triclinic Be2Al2Si2P5N in P1; HSE06 hybrid DFT (remark: doubtful: it includes the strain energy of another functional's geometry); ΔE_mix vs. Cc BeAlSiN3 and Cc BeAlSiP3 154.7 meV/atom